La₄SbSe₂S (Imma), neutral vacant Sb site (Va_Sb), vs. pure elements, 32 atoms/cell | SevenNet-0 (machine-learned potential) | formation energy: 3.35 eV